| Formula | Case | Functional | Remark | Electric quadrupole coupling constant C_Q of the O-17 nucleus [MHz] |
|---|---|---|---|---|
| a-InGaZnO₄ at a low density of 5.53 g/cm³ | O atom (bonded to 2 In and 1 Ga; 2.95 Å from the defect) at interstitial H (charge -1; as H on metal; nearest metals In at 1.9 Å, In at 2.0 Å, Zn at 2.2 Å, Ga at 3.2 Å and Zn at 3.3 Å) | HSE06 on r2SCAN geometries | such values missed their lab check; a learned potential made the glass; usually not the lowest form at this charge | 6.71 |